## SiC (P63mc), interstitial O at the Si core of the Frank partial of vacancy type, 4H polytype, Burgers vector 1/4[0001], line along ⟨11-20⟩, fault plane (0001), lowest core structure found, one defect per 12.3 Å of line
HSE06 on r2SCAN geometries results
remark: the same calculation in r2SCAN missed its lab check in Si; the clean core has a lower form, which was corrected for
defect–dislocation binding energy for q = 0, positive for attraction: 5.58 eV